Calculated properties

At the PBEsol on HSE06 geometries level, the Zr–Ta complex (Zr_Hf–Ta_Hf) in baddeleyite-type hafnium oxide (charge 0, spin 1/2, about C1 symmetry, nucleus: Hf with 7 O at 2.04 to 2.26 Å, 3.29 Å from the atom with the most spin) (remark: hardly checked against measurements for such a metal; the isotropic part lacks core polarization) shows a ¹⁷⁷Hf Fermi contact hyperfine interaction of 6.25 MHz and a ¹⁷⁷Hf anisotropic hyperfine parameter b (A∥ = a + 2b) of 0.26 MHz.